Simulation summary

reactant complex of the gas-phase protolysis W((CH3)3CN)2(N(CH3)2)2 + HCOOH → W((CH3)3CN)2(N(CH3)2)(HCOO) + HN(CH3)2, singlet | PBE0-D3(BJ)//ωB97X-D3(BJ) (remark: not checked against measurements) | enthalpy relative to the separated reactants at 298 K: -41.4 kJ mol⁻¹
pre-reactive complex for gas-phase ligand exchange between RuHCl(CO)₃ and AlH₃ to form RuH₂(CO)₃ and AlH₂Cl, singlet | PW6B95-D3(BJ)//ωB97X-D3(BJ) (remark: not checked against measurements) | enthalpy relative to the separated reactants at 298 K: -144.4 kJ mol⁻¹
reactant complex of the gas-phase protolysis ScCp3 + N2H4 → Sc(NH2NH)Cp2 + CpH, singlet | PBE0-D3(BJ)//ωB97X-D3(BJ) (remark: not checked against measurements) | enthalpy relative to the separated reactants at 298 K: -70.2 kJ mol⁻¹
pre-reaction complex of the gas-phase protolysis Ti(NH₂)₂F₂ + NH₃ → Ti(NH₂)₃F + HF, singlet | ωB97M-V//ωB97X-D3(BJ) (remark: not checked against measurements) | enthalpy relative to the separated reactants at 298 K: -51.7 kJ mol⁻¹
Pt(CH₃)₂F₄···Al(CH₃)₂F product complex formed by gas-phase ligand exchange between Pt(CH₃)F₅ and Al(CH₃)₃, triplet | PBE0-D3(BJ)//ωB97X-D3(BJ) (remark: not checked against measurements; a species has a lower, rearranged form; strong spin-orbit coupling is left out; a species is a high-lying triplet, not what would really form) | enthalpy relative to the separated reactants at 298 K: -602.5 kJ mol⁻¹
intermediate of the gas-phase silylation Pt(CH3)2(cod) + Si2Cl6 → Pt(SiCl3)(CH3)(cod) + SiCl3CH3, singlet, whose only reacting bonds are the old Pt-C and the new Pt-Si; cod: 1,5-cyclooctadiene | ωB97M-V//ωB97X-D3(BJ) (remark: not checked against measurements) | enthalpy relative to the separated reactants at 298 K: -85.5 kJ mol⁻¹
reactant complex of the gas-phase oxidative addition Ir(Me-amd)(CO)2 + N2H4 → Ir(Me-amd)(NH2)2(CO)2, singlet; Me-amd: N,N'-dimethylacetamidinate | PBE0-D3(BJ)//ωB97X-D3(BJ) (remark: not checked against measurements) | enthalpy relative to the separated reactants at 298 K: -25.3 kJ mol⁻¹
the reactant complex of the gas-phase insertion MoOCl4 + GeH2 → MoO(GeH2Cl)Cl3, singlet | PW6B95-D3(BJ)//ωB97X-D3(BJ) (remark: not checked against measurements) | enthalpy relative to the separated reactants at 298 K: -92.9 kJ mol⁻¹
precursor complex for the gas-phase TaF₅ + SiHCl → Ta(SiHClF)F₄ insertion, singlet | PBE0-D3(BJ)//ωB97X-D3(BJ) (remark: not checked against measurements) | enthalpy relative to the separated reactants at 298 K: -79.3 kJ mol⁻¹
complex of W(CH₃)₆ with atomic oxygen that precedes the gas-phase abstraction yielding W(CH₂)(CH₃)₅ and OH, triplet | PBE0-D3(BJ)//ωB97X-D3(BJ) (remark: not checked against measurements) | enthalpy relative to the separated reactants at 298 K: -4.9 kJ mol⁻¹
reactant complex of the gas-phase protolysis NiCp2 + CH3SH → Ni(CH3S)Cp + CpH, triplet | PBE0-D3(BJ)//ωB97X-D3(BJ) (remark: not checked against measurements) | enthalpy relative to the separated reactants at 298 K: -10.3 kJ mol⁻¹